Simulation summary

## TaAgAl (space group P4/nmm)
PET-OMat-S (machine-learned potential) results
G_H: 37.51 GPa
Hill Young's modulus E_H: 101.5 GPa
second-order elastic constant C11: 147.5 GPa
second-order elastic constant C12: 126.5 GPa
second-order elastic constant C13: 84.83 GPa
second-order elastic constant C33: 151.9 GPa

## RbK2TlBr4 (space group P2/m)
SevenNet-l3i5 (machine-learned potential) results
G_H: 5.74 GPa
Hill Young's modulus E_H: 15.19 GPa
Poisson's ratio ν_H in the Hill approximation: 0.323
longitudinal acoustic velocity (polycrystalline average): 2.453 km/s
polycrystalline transverse sound velocity: 1.256 km/s
Debye temperature from elastic constants: 123.3 K

## K2AuBr4 (space group P4/mmm)
HSE06 hybrid DFT results
G_H: 5.74 GPa
Hill Young's modulus E_H: 14.65 GPa
second-order elastic constant C11: 22.62 GPa
second-order elastic constant C12: 6.96 GPa
second-order elastic constant C13: 4.95 GPa
second-order elastic constant C33: 19.56 GPa

## BiInS3 (space group R-3)
MACE-MPA-0 (machine-learned potential) results
G_H: 17.45 GPa
Hill Young's modulus E_H: 47.93 GPa
second-order elastic constant C11: 88.09 GPa
second-order elastic constant C12: 55.32 GPa
second-order elastic constant C13: 48.98 GPa
second-order elastic constant C33: 84.12 GPa